DFT results

Au3AgPd4V4 in C2, #5, +1% biaxial strain in the (001) plane
functional: MACE-MPA-0 (machine-learned potential)
E(ε) − E(0): 1.164 meV per atom
half-trace of the in-plane stress tensor (compression negative): 1.174 GPa

TaLi7O6 in R3, #146, +0.75% shear strain between [0001] and [11-20]
functional: PET-OMat-S+D3(BJ) (machine-learned potential)
E(ε) − E(0): 0.131 meV per atom
τ: 0.626 GPa

chalcopyrite CuGaTe2 in I-42d, +3% uniaxial strain along [100]
functional: GGA-PBEsol
remark: doubtful: the gap is so narrow that the bands may be inverted
me*: 0.03 m_0

Ti2LaKO6 in Amm2, #38, started as Amm2
functional: MACE-MPA-0 (machine-learned potential)
mean atomic volume: 12.3 Å^3/atom